Calculated properties

With HSE06 on r2SCAN geometries, we obtain for an O atom (bonded to 2 In and 2 Ga; 2.86 Å from the defect) (the higher in coupling of 2 such) at an O vacancy holding one H (charge -1; as H on metal; the missing O was bonded to 3 In and 1 Zn; nearest metals Zn at 1.5 Å, Zn at 1.7 Å, Zn at 1.8 Å, Zn at 2.4 Å and Zn at 3.2 Å) in amorphous InGaZnO4 (remark: such values missed their lab check; a learned potential made the glass; metals trap two of the electrons, and in HSE06 such forms are almost never as stable as charge +1; includes a lasting rearrangement of the glass) a NQCC C_Q for ¹⁷O of 2.40 MHz.